We ran transition-state theory on HSE06-D3(BJ)//r2SCAN+rVV10 on the reaction O-Cu(hfac)* + H2O → O-Cu(OH)* + Hhfac (co-reactant's ligand exchange; following O-H* + Cu(hfac)2 → O-Cu(hfac)* + Hhfac; the grafted Cu is bonded to one O of the surface) on α-cristobalite SiO<sub>2</sub>(101) surface with a single-silanol density of 4.9 nm⁻² (slab model with a 1.63 nm² lateral cell) (remark: r2SCAN+rVV10 missed its lab check on barriers; a higher saddle may lie on the way; the products lie above the transition state) and found that its log10 of the number of barrier crossings per second per free site from the gas at 1 Torr, 200 °C is -1.9, its log10 of the number of barrier crossings per second per free site from the gas at 1 Torr, 300 °C is -1.3, its log10 of the number of barrier crossings per second per free site from the gas at 1 Torr, 400 °C is -0.8, its log10[k(100 °C)/s⁻¹], starting from the adsorbed state is -3.8, its log10[k(200 °C)/s⁻¹], starting from the adsorbed state is -0.3 and its log10[k(300 °C)/s⁻¹], starting from the adsorbed state is 2.0.